First-principles data

r2SCAN+rVV10 gives an I atom (bonded to 3 Mo of the surface; one of 4 alike) of reacted SiI4 (split into Si (on Mo) and 4 × I (on Mo)) on bare (110)-oriented molybdenum surface (coverage = 0.89/nm2) (remark: other products may be lower) a minimum I–Mo bond distance to the substrate of 2.79 Å, a d$_{max}$(I–Mo) to the surface of 2.94 Å and a height along the surface normal, measured from the adsorbate-free slab's topmost heavy atom of 2.3 Å.